Calculations on an O atom (bonded to 2 Ga and 1 Zn at 1.84 to 1.95 Å) in amorphous InGaZnO4 (defect-free, quenched sample 1) with HSE06 on r2SCAN geometries (remark: such values missed their lab check; a learned potential made the glass) yield a C_Q(¹⁷O) of 5.26 MHz.